Computed values

| Compound | Symmetry | System | Method | Remark | Result |
|---|---|---|---|---|---|
| (10-17)-oriented LaAgTeS surface | R-3m | outermost layer S, subsurface Te, from the bulk band edges | r2SCAN+rVV10 | - | electron affinity χ 3.50 eV |
| (1 1 0)-oriented tetragonal magnesium orthotitanate surface | - | outermost layer half a plane of Mg, subsurface MgTiO3, from the bulk band edges | HSE06 | - | electron affinity χ 2.07 eV |
| DyAgSe2 | P212121 | (011) surface, ending in Ag over Se | r2SCAN | - | shift of the outer Ag atoms toward the vacuum, relative to the slab midplane -1.09 Å |
| NH4CsF2 | Pnma | S on F's site, site 4c at 0.26 0.25 0.5 | DD-RSH-CAM | further charges may be stable | (+/3+) CTL above the VBM 5.06 eV; (+/3+) CTL below the CBM 6.48 eV; (0/+) CTL above the VBM 6.09 eV; (0/+) CTL below the CBM 5.46 eV; (-/0) CTL above the VBM 7.27 eV; (-/0) CTL below the CBM 4.27 eV |
| wurtzite gallium phosphide | - | native P interstitial (P_{i}), Δμ at the growth limit of lowest defect ΔH_f | r2SCAN with HSE06 band edges | - | midgap formation energy 3.60 eV |
| zinc blende gallium arsenide | F-43m | Se–Si complex (SeAs–SiGa) | r2SCAN | - | metastable (+/2+) CTL above the VBM 0.87 eV; metastable (0/+) CTL above the VBM 0.87 eV |
| C14H14CoN2O8 | P-1 | (001) surface, ending in half a plane of O over H, from the bulk band edges | r2SCAN+rVV10 | - | ionisation energy 6.22 eV |
| (10-11)-oriented SnGeTe2 surface | R-3m | outermost layer half a plane of Sn, subsurface Te | r2SCAN+rVV10 | - | γ_surf 0.39 J/m² |
| LaBiCu2O2S2 | P4mm | O vacancy | r2SCAN with HSE06 band edges | further charges may be stable | (0/2+) CTL above the VBM 0.85 eV; (0/2+) CTL below the CBM 0.57 eV |
| (1 0 0)-oriented La6SnP4 surface | Cmcm | outermost layer La6SnP4, subsurface La6SnP4 | r2SCAN+rVV10 | - | shift of the outer P atoms toward the vacuum, relative to the slab midplane -0.11 Å; shift of the outer Sn atoms toward the vacuum, relative to the slab midplane -0.34 Å |
| SrCaTeSe | R3m | Se vacancy (VSe) | r2SCAN+rVV10 with HSE06 band edges | further charges may be stable | emission linewidth at 300 K for electron capture by the +2 charge state 0.36 eV |
| monoclinic NaSbS2 | C2/c | (010) surface, ending in Na over Sb, from the bulk band edges | r2SCAN | - | electron affinity χ 3.26 eV |
| TaON | C2/m | (010) surface, ending in TaON over TaON, from the bulk band edges | HSE06 | - | ionisation energy 7.21 eV |
| zirconia | P4_2/nmc | F interstitial (F_{i}), Δμ at the growth limit of lowest defect ΔH_f | r2SCAN with HSE06 band edges | - | defect formation energy of the +2 charge state for E_F at the valence band edge -0.65 eV; defect formation energy of the +1 charge state for E_F at the valence band edge 0.27 eV; defect formation energy of the 0 charge state for E_F at the valence band edge 3.21 eV; defect formation energy of the -1 charge state for E_F at the valence band edge 4.19 eV |
| Rb2Cu(H2P2O7)2·2H2O | P-1 | neutral H vacancy (VH), 2i site at (0.25, 0.46, 0.03), H-rich conditions | r2SCAN | - | ΔE_f 2.19 eV |
| aluminum nitride | P4_2/mnm | S replacing N (SN) | HSE06 | further charges may be stable | (-/+) CTL above the VBM 5.10 eV; (-/+) CTL below the CBM 0.10 eV |